Computed values

r2SCAN+rVV10 gives the reaction [C4H9S]* + Y(MeCp)3 → MeCp* + [C4H9S]Y(MeCp)2 (Y(MeCp)3 = tris(methylcyclopentadienyl)yttrium) at a full inhibitor layer of butanethiol (bound by BuSH + OH* → C4H9S* + H2O; 3.3 per nm²) on amorphous HfO2 with 6.7 OH per nm² (1.19 nm² cell) (remark: not checked against measurements; crowded by its periodic images; from a constrained structure, not a true saddle; one patch of a glass that a learned potential made) a surface reaction barrier starting from the adsorbed state of 1.28 eV.

r2SCAN+rVV10 predicts that the reaction Ru(chd)(CO)2* + H2 → Ru(chd)(CO)2(H2) (which leaves the surface) on TiN(111), with a full layer of O in the places of the next N, and H on one O in three, carrying the product of Ru(chd)(CO)3 → Ru(chd)(CO)2* + CO (0.93 nm² surface unit cell) (remark: not checked against measurements) has a surface reaction barrier starting from the adsorbed state of 0.57 eV, an energy of the transition state with respect to the separated reactants of 0.45 eV, a ΔEr for forming the adsorbed products from the non-interacting reactants of -0.15 eV, a ΔE_rxn (separated reactants → separated products) of 0.65 eV and an energy cost of desorbing the volatile by-product of 0.80 eV.

rev-vdW-DF2//r2SCAN+rVV10 gives the reaction Si-H* + Mo(PhEt)2 → Si-Mo(PhEt)(PhEt·H)* (Mo(PhEt)2 = bis(ethylbenzene)molybdenum) on Si-H-terminated α-cristobalite SiO2(101) (4.9 groups/nm²) (1.63 nm² surface unit cell) (remark: r2SCAN+rVV10 missed its lab check on barriers; a lower path may exist; the saddle may be that of another motion) a surface reaction barrier starting from the adsorbed state of 1.71 eV and an energy of the transition state with respect to the separated reactants of 1.18 eV.